Simulation summary

Compound  Symmetry  Method  Result
ZrAsSe  Immm  DFT-r2SCAN  interband ε2 (3 eV) 13; interband ε2 (5 eV) 12
tetragonal In2ScY  P4/mmm  DFT-r2SCAN  interband ε2 (3 eV) 13; interband ε2 (5 eV) 8.1
monoclinic PdRhHf2  C2/m  DFT-r2SCAN  interband ε2 (0.5 eV) 61; interband ε2 (0.75 eV) 44; interband ε2 (1 eV) 36; interband ε2 (1.25 eV) 28; interband ε2 (1.5 eV) 23; interband ε2 (2 eV) 19
tetragonal Ni4Y2GeSb3  P-4m2  DFT-r2SCAN  interband ε2 (3 eV) 11; interband ε2 (5 eV) 8.3
Sr2PdGa3Al4  P-4m2  DFT-r2SCAN  interband ε2 (3 eV) 20; interband ε2 (5 eV) 5.8
orthorhombic CuNiHf  Cmmm  DFT-r2SCAN  interband ε2 (3 eV) 21; interband ε2 (5 eV) 11
monoclinic InTe2Se  P21/m  r2SCAN+rVV10  interband ε2 (3 eV) 5.7; interband ε2 (5 eV) 5.3
orthorhombic AlTc4Ti  Cmmm  DFT-r2SCAN  interband ε2 (3 eV) 38; interband ε2 (5 eV) 13
tetragonal Ag2Pd5W  I4/mmm  DFT-r2SCAN  interband ε2 (3 eV) 19; interband ε2 (5 eV) 5.6
tetragonal SnRh5Mg2B2  P4/mbm  DFT-r2SCAN  interband ε2 (3 eV) 12; interband ε2 (5 eV) 7.1
tetragonal CrZrP  P4/nmm  DFT-r2SCAN  interband ε2 (3 eV) 16; interband ε2 (5 eV) 8.8
YbMn2Sb2  P-3m1  r2SCAN+rVV10  interband ε2 (3 eV) 14; interband ε2 (5 eV) 9.1
monoclinic ordered ScPdGa0.5Al1.5  Cm  DFT-r2SCAN  interband ε2 (3 eV) 11; interband ε2 (5 eV) 10
Pt2Cu5Au2  C2/m  DFT-r2SCAN  interband ε2 (0.5 eV) 66; interband ε2 (0.75 eV) 41; interband ε2 (1 eV) 28; interband ε2 (1.25 eV) 25; interband ε2 (1.5 eV) 23; interband ε2 (2 eV) 17
tetragonal InPd3Sr2Ge4  P-4m2  DFT-r2SCAN  interband ε2 (3 eV) 8.7; interband ε2 (5 eV) 7.2
rhombohedral Al3IrZr2  R-3m  DFT-r2SCAN  interband ε2 (0.5 eV) 63; interband ε2 (0.75 eV) 44; interband ε2 (1 eV) 40; interband ε2 (1.25 eV) 31; interband ε2 (1.5 eV) 30; interband ε2 (2 eV) 23
Ag2Nb3AsS6  Amm2  DFT-r2SCAN  interband ε2 (0.5 eV) 22; interband ε2 (0.75 eV) 10; interband ε2 (1 eV) 5.2; interband ε2 (1.25 eV) 2.3; interband ε2 (1.5 eV) 0.74; interband ε2 (2 eV) 8.0
monoclinic Zn2Pd2Mg2Sc  C2/m  DFT-r2SCAN  interband ε2 (0.5 eV) 30; interband ε2 (0.75 eV) 20; interband ε2 (1 eV) 23; interband ε2 (1.25 eV) 25; interband ε2 (1.5 eV) 36; interband ε2 (2 eV) 18
hexagonal ZnAuZr  P63/mmc  DFT-r2SCAN  interband ε2 (3 eV) 11; interband ε2 (5 eV) 8.1
Sc2Pd2Al  Immm  DFT-r2SCAN  interband ε2 (0.5 eV) 54; interband ε2 (0.75 eV) 36; interband ε2 (1 eV) 26; interband ε2 (1.25 eV) 21; interband ε2 (1.5 eV) 19; interband ε2 (2 eV) 11
tetragonal Mg3Si2  P4/mbm  DFT-r2SCAN  interband ε2 (3 eV) 23; interband ε2 (5 eV) 5.5
orthorhombic Pt2MgCaP2  Pmc21  DFT-r2SCAN  interband ε2 (0.5 eV) 2.9; interband ε2 (0.75 eV) 3.0; interband ε2 (1 eV) 6.1; interband ε2 (1.25 eV) 7.0; interband ε2 (1.5 eV) 8.2; interband ε2 (2 eV) 20
orthorhombic PtSrGe2  Cmcm  DFT-r2SCAN  interband ε2 (0.5 eV) 52; interband ε2 (0.75 eV) 27; interband ε2 (1 eV) 22; interband ε2 (1.25 eV) 17; interband ε2 (1.5 eV) 14; interband ε2 (2 eV) 12
BaYSn3  Cmcm  DFT-r2SCAN  interband ε2 (0.5 eV) 27; interband ε2 (0.75 eV) 21; interband ε2 (1 eV) 25; interband ε2 (1.25 eV) 24; interband ε2 (1.5 eV) 18; interband ε2 (2 eV) 13